Computed values

With transition-state theory on rev-vdW-DF2//r²SCAN+rVV10, we obtain for the reaction Mo(CO)6 → Mo(CO)5* + CO* on cobalt (0001) with 100% of its fcc hollows filled by adsorbed H (0.84 nm² periodic slab, gas held at 10 Pa) (remark: this method missed its lab check on sticking probabilities; another reaction may be faster) a Arrhenius activation energy of the reaction from the adsorbed state (250 °C) of 1.31 eV, a log10 of the rate constant of the reaction from the adsorbed state in s⁻¹ (250 °C) of -0.6, a log10 of the reverse rate constant in s⁻¹ (250 °C) of 5.5 and a log10 of the forward rate per site in s⁻¹, ignoring the reverse reaction (250 °C) of -10.5.
Calculations on the reaction HfCp2Me2 → C12H15Hf* + H* (by C-H scission; HfCp2Me2 = bis(cyclopentadienyl)dimethylhafnium) at a full inhibitor layer of aniline (bound by aniline → C6H6N* + ½ H2; 1.9 per nm²), less one molecule per cell, on bare ruthenium(0001) (1.57 nm² periodic slab, gas held at 10 Pa) with transition-state theory on r²SCAN+rVV10 (remark: not checked against measurements; with estimated vibrations) yield a Arrhenius activation energy of the reaction from the adsorbed state (250 °C) of 0.57 eV, a log10 of the prefactor of the reaction from the adsorbed state in s⁻¹ (250 °C) of 13.1, a log10 of the rate constant of the reaction from the adsorbed state in s⁻¹ (250 °C) of 7.6, a log10 of the reverse rate constant in s⁻¹ (250 °C) of 1.7 and a log10 of the reaction probability per collision (250 °C) of 0.0.
With transition-state theory on r²SCAN+rVV10, we obtain for the reaction TiI4 → TiI3* + I* at a full inhibitor layer of butanethiol (bound by BuSH → C4H9S* + ½ H2; 5.6 per nm²), less one molecule per cell, on bare (100) face of TiN (1.78 nm² periodic slab, gas held at 10 Pa) (remark: not checked against measurements; the inhibitors move aside, over an unknown barrier; the reference layer relaxed to a lower form; with estimated vibrations) a Arrhenius activation energy of the reaction from the adsorbed state (400 °C) of 1.05 eV, a log10 of the prefactor of the reaction from the adsorbed state in s⁻¹ (400 °C) of 12.3, a log10 of the rate constant of the reaction from the adsorbed state in s⁻¹ (400 °C) of 4.5, a log10 of the reverse rate constant in s⁻¹ (400 °C) of 8.7 and a log10 of the forward rate per site in s⁻¹, ignoring the reverse reaction (400 °C) of -5.6.
With transition-state theory on r²SCAN+rVV10, we obtain for the reaction [C4H7O2]* + HfCl4 → Cl* + [C4H7O2]HfCl3* at a full inhibitor layer of butanoic acid (bound by nPrCOOH → C4H7O2* + ½ H2; 6.1 per nm²) on bare copper(111) (1.48 nm² periodic slab, gas held at 10 Pa) (remark: not checked against measurements; from a constrained structure, not a true saddle; the top may be a constrained point on the way into the layer; with estimated vibrations) a Arrhenius activation energy of the reaction from the adsorbed state (250 °C) of 1.39 eV, a log10 of the prefactor of the reaction from the adsorbed state in s⁻¹ (250 °C) of 12.7, a log10 of the rate constant of the reaction from the adsorbed state in s⁻¹ (250 °C) of -0.7, a log10 of the reverse rate constant in s⁻¹ (250 °C) of 2.4 and a log10 of the forward rate per site in s⁻¹, ignoring the reverse reaction (250 °C) of -10.7.
Calculations on the reaction O-H* + Mn(iPr-amd)2 → O-Mn(iPr-amd)* + HiPr-amd (Mn(iPr-amd)2 = bis(N,N'-diisopropylacetamidinato)manganese) at a full inhibitor layer of (dimethylamino)trimethylsilane (bound by SiMe3(NMe2) + H* → SiC3H9* + C2H7N; 0.7 per nm²) on methylated a-SiO2 representing SiOCH, with surface densities of 2.8 nm⁻² for Si-CH3 and 1.4 nm⁻² for OH (1.45 nm² periodic slab, gas held at 10 Pa) with transition-state theory on rev-vdW-DF2//r²SCAN+rVV10 (remark: not checked against measurements; from a constrained structure, not a true saddle; one patch of a glass that a learned potential made; the slab may have a lower form; with estimated vibrations) yield a Arrhenius activation energy of the reaction from the adsorbed state (250 °C) of 0.38 eV, a log10 of the rate constant of the reaction from the adsorbed state in s⁻¹ (250 °C) of 5.6, a log10 of the reverse rate constant in s⁻¹ (250 °C) of 3.3 and a log10 of the forward rate per site in s⁻¹, ignoring the reverse reaction (250 °C) of -2.6.
Calculations on the reaction [C4H9S]* + HfCl4 → Cl* + [C4H9S]HfCl3* at a full inhibitor layer of butanethiol (bound by BuSH + OH* → C4H9S* + H2O; 3.8 per nm²) on hydroxylated monoclinic HfO2(-111), with 2.3 terminal OH and 2.3 bridging OH per nm² (1.31 nm² cell, gas at 10 Pa) with transition-state theory on r²SCAN+rVV10 (remark: not checked against measurements; from a constrained structure, not a true saddle; the top may be a constrained point on the way into the layer; the top of the way in, as none of the reaction's own was located; with estimated vibrations) yield a Arrhenius activation energy of the reaction from the adsorbed state (250 °C) of 0.80 eV, a log10 of the prefactor of the reaction from the adsorbed state in s⁻¹ (250 °C) of 14.0, a log10 of the rate constant of the reaction from the adsorbed state in s⁻¹ (250 °C) of 6.3 and a log10 of the forward rate per site in s⁻¹, ignoring the reverse reaction (250 °C) of 1.4.
With transition-state theory on r²SCAN+rVV10, we obtain for the reaction [C4H9S]* + ZrCl4 → Cl* + [C4H9S]ZrCl3* at a full inhibitor layer of butanethiol (bound by BuSH → C4H9S* + ½ H2; 6.1 per nm²), less one molecule per cell, on bare tungsten(110) (1.48 nm² periodic slab, gas held at 10 Pa) (remark: not checked against measurements; from a constrained structure, not a true saddle; the reference layer relaxed to a lower form; the top may be a constrained point on the way into the layer; with estimated vibrations) a Arrhenius activation energy of the reaction from the adsorbed state (250 °C) of 0.94 eV, a log10 of the prefactor of the reaction from the adsorbed state in s⁻¹ (250 °C) of 12.1, a log10 of the rate constant of the reaction from the adsorbed state in s⁻¹ (250 °C) of 3.1, a log10 of the reverse rate constant in s⁻¹ (250 °C) of -5.6 and a log10 of the reaction probability per collision (250 °C) of -9.4.
With transition-state theory on optB88-vdW//r²SCAN+rVV10, we obtain for the reaction O-[C3H9Si]* + WF6 → O-WF5* + [C3H9Si]F at a full inhibitor layer of (dimethylamino)trimethylsilane (bound by SiMe3(NMe2) + H* → SiC3H9* + C2H7N; 2.7 per nm²) on non-crystalline Al2O3 with 7.2 surface OH groups per square nanometer (1.11 nm² periodic slab, gas held at 10 Pa) (remark: not checked against measurements; one patch of a glass that a learned potential made; the slab has a lower form; with estimated vibrations) a Arrhenius activation energy of the reaction from the adsorbed state (400 °C) of 1.10 eV, a log10 of the rate constant of the reaction from the adsorbed state in s⁻¹ (400 °C) of 2.2, a log10 of the reverse rate constant in s⁻¹ (400 °C) of -5.4 and a log10 of the reaction probability per collision (400 °C) of -10.5.
With transition-state theory on optB88-vdW//r²SCAN+rVV10, we obtain for the reaction Ru(tmm)(CO)3 → C7H5O3Ru* + H* (by C-H scission, on the surface's metal atoms; Ru(tmm)(CO)3 = tricarbonyl(trimethylenemethane)ruthenium) on molybdenum (110) surface with an ordered (2×1) oxygen adlayer in three-fold hollows at half-monolayer coverage (1.12 nm² periodic slab, gas held at 10 Pa) (remark: r2SCAN+rVV10 missed its lab check on sticking probabilities; a lower, reacted state exists; the saddle may be that of another motion) a Arrhenius activation energy of the reaction from the adsorbed state (250 °C) of 0.81 eV, a log10 of the rate constant of the reaction from the adsorbed state in s⁻¹ (250 °C) of 6.4, a log10 of the reverse rate constant in s⁻¹ (250 °C) of 4.0 and a log10 of the reaction probability per collision (250 °C) of -6.1.